Calculated properties

Task: estimate the HSE12 result for a Cd atom occupying a Cu lattice site (Cd_Cu) (next to 1 Co, 1 Cu and 6 Sn) in CoAu2Cu3Sn6 (P3m1, trigonal) (1 in 9).
Answer: density of electronic states g(E) within roughly 0.4 eV on either side of the Fermi level 0.330 states/eV per atom

Task: estimate the MS-PBEl result for Ba4Pd2Au (R-3m, rhombohedral).
Answer: density of electronic states g(E) within roughly 0.4 eV on either side of the Fermi level 0.592 states/eV per atom

Task: estimate the r2SCAN+SOC result for the neutral Pt vacancy (V_Pt) (site 1 of 3) in Sr2Pt4PdGa3 (P-4m2, tetragonal) (30-atom cell).
Answer: density of electronic states g(E) within roughly 0.4 eV on either side of the Fermi level 0.428 states/eV per atom

Q: What does r2SCAN+SOC give for SrCu (Pnma, orthorhombic)?
A: The density of electronic states g(E) within roughly 0.4 eV on either side of the Fermi level is 0.539 states/eV per atom.